DFT results

At the LDA level, a Sc6 Si1 Sn2(10-10) slab (space group P-62m, No. 189) (film thickness 6.6 Å) shows a work function of 3.83 eV.
At the r²SCAN+SOC level, an Ag2 Pt3(10-11) slab (space group R-3m, No. 166) (film thickness 9.6 Å) shows a work function of 4.97 eV.
At the HSE06 level, an In3 Sc2(100) slab (space group P4/m, No. 83) (film thickness 3.5 Å) shows a work function of 3.81 eV.
At the PBEsol level, a slab model of the (110) surface of Mn1 Mo1 V2 (approximately 8 Å thick, with Co on the outermost Mn sites) shows a work function of 4.71 eV.
According to PBEsol, an Al1 N1 Ti2(10-10) slab (space group P63/mmc, No. 194) (film thickness 12.8 Å) has a work function of 3.81 eV.
According to r²SCAN, the (101) surface of SrNi4In2 (space group I4/mcm) (8.3 Å film) has a work function of 3.47 eV.
According to HSE06, a Mg2 Pd4 Sn3(001) slab (space group C2/m, No. 12) (film thickness 9.1 Å) has a work function of 4.77 eV.
According to HISS, an Ag5 La4 Pd2(100) slab (space group P2/m, No. 10) (film thickness 14.8 Å) has a work function of 3.49 eV.
At the PBEsol level, a Ga2 Mg1(0001) slab (space group P63/mmc, No. 194) (film thickness 3.4 Å) shows a work function of 4.20 eV.
At the BEEF-vdW level, an Au2 Bi1 Cu2 Sn3(11-20) slab (space group P3m1, No. 156) (film thickness 10.7 Å) shows a work function of 4.48 eV.
According to PBEsol, a Cu8 Fe1(001) slab (space group I4/mmm, No. 139) (film thickness 7.1 Å) (remark: not the ground state) has a work function of 4.66 eV.
At the r²SCAN+D3(BJ) level, an ultrathin sheet of Nb1 Te8 Zr3 (space group R-3m, No. 166) (2 monolayers) (remark: doubtful) shows a work function of 4.87 eV.
At the HSE06 level, the (100) surface of Ti2Pd3 (space group Cmcm) (7.0 Å film) shows a work function of 4.67 eV.
At the r²SCAN level, a Ca2 Ga1 Pd2(010) slab (space group C2/c, No. 15) (film thickness 5.6 Å) shows a work function of 3.12 eV.
At the HSE06 level, an Al1 Cu1 Pd2(100) slab (space group I4/mmm, No. 139) (film thickness 10.0 Å) shows a work function of 4.46 eV.
According to PBEsol, the (10-10) surface of HfPdIn (space group P-62m) (13.1 Å film) has a work function of 4.34 eV.
According to r²SCAN+rVV10, a Ca1 In2 Pd4(100) slab (space group P42/mnm, No. 136) (film thickness 3.9 Å) has a work function of 4.21 eV.
At the PBEsol level, a Mo1 Nb2 W1(110) slab (space group Fm-3m, No. 225) (film thickness 4.5 Å) shows a work function of 4.51 eV.
At the HSEsol level, a Co2 Fe2 Ni1(100) slab (space group I4mm, No. 107) (film thickness 7.4 Å) (remark: doubtful: the run may have ended in a false, metastable or unconverged electronic or spin state) shows a work function of 4.41 eV.
At the r²SCAN level, the point defect N_C in a sheet of C1 Nb2 Se2 (sublattice concentration 1/9) shows a work function of 5.16 eV.
At the PBEsol level, a slab model of the (110) surface of Li1 Ni2 Si1 (ca. 10 Å thick) shows a work function of 4.11 eV.
At the PBEsol level, a Mg1 Pt5 Zn4(101) slab (space group P4/mmm, No. 123) (film thickness 8.5 Å) shows a work function of 4.44 eV.
At the HSEsol level, an ultrathin sheet of Ag2 Br6 Cr1 (space group R-3, No. 148) (1-layer) (remark: doubtful: this k-mesh is coarse for a metal) shows a work function of 6.91 eV.
According to LDA, a Ba1 Ge1 Ni1(100) slab (space group P4/nmm, No. 129) (film thickness 10.3 Å) has a work function of 2.26 eV.
At the HSE06 level, an In1 Pd2 Sr1(10-10) slab (space group R-3m, No. 166) (film thickness 8.0 Å) shows a work function of 3.20 eV.
According to PBEsol, an In1 La8 Mg2(001) slab (space group C2/m, No. 12) (film thickness 22.8 Å) has a work function of 3.12 eV.
According to r²SCAN, a Cu1 S4 Se4 Zr4(001) slab (space group F-43m, No. 216) (film thickness 5.2 Å) has a work function of 4.08 eV.
According to LDA, the (100) surface of ScCoH3 (space group Cmcm) (5.2 Å film) (remark: doubtful) has a work function of 3.36 eV.
According to LDA, a Ba2 Ni1 O4(001) slab (space group I4/mmm, No. 139) (film thickness 19.3 Å) has a work function of 3.32 eV.
At the r²SCAN level, the (100) surface of Fe2MnGeN (space group I4/mcm) (7.7 Å film) (remark: not the ground state; doubtful) shows a work function of 4.04 eV.
At the mBEEF level, the (10-10) surface of MoNi5 (space group P-62m) (15.1 Å film) shows a work function of 4.76 eV.
According to PBEsol, an In1 Rh3(100) slab (space group Pmmn, No. 59) (film thickness 4.5 Å) has a work function of 4.80 eV.